First-principles data

1. ordered Ti0.5Zr0.5S2 (P-6m2): PBE+rVV10L (remark: doubtful) DOS within ~0.2 eV of EF 0.307 states/eV per atom
2. HfWN2 (P-6m2), biaxially strained by +1.5% in the (0001) plane: PBE DOS within ~0.2 eV of EF 0.323 states/eV per atom, average vF 2.783 10⁵ m/s
3. Ti2Mo2CN3 (Imm2), [001]–[100] shear strain: +6.75%: WC DOS within ~0.2 eV of EF 0.364 states/eV per atom
4. ordered Zr0.5Ti0.5Se2 (P-3m1), in the unit cell of ZrTiS4: PBE+D3(BJ) DOS within ~0.2 eV of EF 0.256 states/eV per atom, Hill shear modulus 45.42 GPa, VRH Young's modulus 113.9 GPa, elastic stiffness c11 140.6 GPa, elastic stiffness c12 37.40 GPa, elastic stiffness c13 47.13 GPa
5. Nb2SnMoS8, freestanding sheet: GFN1-xTB (tight binding) DOS within ~0.2 eV of EF 0.614 states/eV per atom
6. HfNb2CN2 (P3m1), [1-100]–[0001] shear strain: +4.5%: PBE DOS within ~0.2 eV of EF 0.404 states/eV per atom
7. PbZrNAs (P3m1), P = 4 GPa: LDA DOS within ~0.2 eV of EF 0.400 states/eV per atom, average vF 7.183 10⁵ m/s
8. TaRuCuCo (Pmmm), P = 7.5 GPa: PBE DOS within ~0.2 eV of EF 0.769 states/eV per atom, average vF 2.544 10⁵ m/s, spin polarization around the Fermi energy -58.22 %, highest spin moment of any atom 0.569 μ_B